SrPdP (P63/mmc); PBEsol; ξ0 (clean limit): 561 nm; λ⟨ω²⟩: 156 meV²; spread of SC gap Δ(k) over the FS: 66 %; λL (clean limit): 50 nm; ωln: 14.3 meV
W₃Be₂B₂ (tungsten beryllium boride) (Immm); PBEsol; ξ0 (clean limit): 1106 nm; λ⟨ω²⟩: 531 meV²; λL (clean limit): 45 nm; ωln: 22.7 meV